galena (lead monosulfide) (Fm-3m); vdW-DF3-opt2; formation energy: -0.60 eV per atom [expt.: formation enthalpy = -100.4 kJ/mol (298 K)]